First-principles data

Crystal	Method	Remark	Result
amorphous Si63Ca37 oxynitride with 52% N	r2SCAN+rVV10	a learned potential made the glass; this method failed its lab check; its conductivities tend to be low	Allen-Feldman thermal conductivity at 600 K 1.11 W m⁻¹ K⁻¹
melt-quenched amorphous silicon aluminum zirconium oxynitride (Al/(Si+Al+Zr) = 0.12, Zr/(Si+Al+Zr) = 0.07, N/(N+O) = 0.66)	r2SCAN+rVV10	a learned potential made the glass; this method failed its lab check; its conductivities tend to be low	Allen-Feldman thermal conductivity at 100 K 0.437 W m⁻¹ K⁻¹; Allen-Feldman thermal conductivity at 150 K 0.694 W m⁻¹ K⁻¹; Allen-Feldman thermal conductivity at 200 K 0.893 W m⁻¹ K⁻¹; Allen-Feldman thermal conductivity at 250 K 1.04 W m⁻¹ K⁻¹; Allen-Feldman thermal conductivity at 400 K 1.31 W m⁻¹ K⁻¹; Allen-Feldman thermal conductivity at 500 K 1.40 W m⁻¹ K⁻¹